formula  space group  case  functional  result
InZnTiHf  P4mm  (001)-plane biaxial strain: +1.2%  GGA-PBEsol  D(E) averaged from about 0.2 eV below to about 0.2 eV above E<sub>F</sub> 1.000 states/eV per atom; Fermi-surface average of v<sub>F</sub> 2.425 10⁵ m/s; energy relative to the unstrained structure 2.462 meV per atom; mean in-plane stress σ<sub>∥</sub> (positive = tensile) 1.440 GPa
In<sub>4</sub>NAs<sub>3</sub>  Amm2  (001)-plane biaxial strain: -1.5%  MS2  D(E) averaged from about 0.2 eV below to about 0.2 eV above E<sub>F</sub> 0.139 states/eV per atom
CuIr<sub>2</sub>La<sub>2</sub>  Immm  -  HSE  D(E) averaged from about 0.2 eV below to about 0.2 eV above E<sub>F</sub> 0.448 states/eV per atom
AgPd<sub>2</sub>Mg  Fm-3m  -  HSE  D(E) averaged from about 0.2 eV below to about 0.2 eV above E<sub>F</sub> 0.145 states/eV per atom
Cu5Ga  Cmmm  +2% biaxial strain in the (001) plane  GGA-PBEsol  D(E) averaged from about 0.2 eV below to about 0.2 eV above E<sub>F</sub> 0.333 states/eV per atom; mean in-plane stress σ<sub>∥</sub> (positive = tensile) 2.447 GPa
MoRu3  P63/mmc  -  HISS  D(E) averaged from about 0.2 eV below to about 0.2 eV above E<sub>F</sub> 0.752 states/eV per atom
Hf3ZrN4  P4/mmm  -  HSE  D(E) averaged from about 0.2 eV below to about 0.2 eV above E<sub>F</sub> 0.262 states/eV per atom; isotropic shear modulus μ (Hill approximation) 162.0 GPa; VRH-averaged elastic modulus E 408.1 GPa; elastic modulus C<sub>11</sub> 477.6 GPa; elastic modulus C<sub>12</sub> 249.3 GPa; elastic modulus C<sub>13</sub> 126.7 GPa
CuV<sub>2</sub>Ti  F-43m  -  vdW-DF-C09  D(E) averaged from about 0.2 eV below to about 0.2 eV above E<sub>F</sub> 1.093 states/eV per atom; Fermi-surface average of v<sub>F</sub> 2.394 10⁵ m/s